First-principles data

[RPBE on r²SCAN geometries] Al (space group Fm-3m, No. 225), dissolved Y (remark: the same calculation in r2SCAN missed its lab check on differences between solutes): equilibrium activation energy of diffusion by vacancies, from its most stable site = 0.88 eV
[RPBE on r²SCAN geometries] Rh (space group Fm-3m, No. 225), dissolved Be (remark: the same calculation in r2SCAN missed its lab check on differences between solutes): equilibrium activation energy of diffusion by vacancies, from its most stable site = 2.80 eV
[RPBE on r²SCAN geometries] W (space group Pm-3n), dissolved Zr (remark: the same calculation in r2SCAN missed its lab check on differences between solutes): equilibrium activation energy of diffusion by vacancies, from its most stable site = 6.39 eV